DFT results

Crystal & Symmetry & System & Functional & Result \\
\hline
MnSi & F$\bar{4}$3m & - & MACE-MPA-0 (machine-learned potential) & ΔE relative to P213 1178 meV per atom \\
Sc2LuAlO6 & P-6m2 & - & HSE06 & calculated E$_{gap}$ 5.3 eV \\
CaMnO3 & Pm-3m & - & PBEsol & atomic volume 10 Å^3/atom \\
hcp Cu & - & -1.6% isotropic strain within the (0001) plane & PBEsol & lattice strain perpendicular to the (0001) planes 1.149 % \\